DFT results

YSc2GaO in No. 63 / DFT (r2SCAN) / mean distance from Sc to its 2 nearest neighbours: 2.298 Å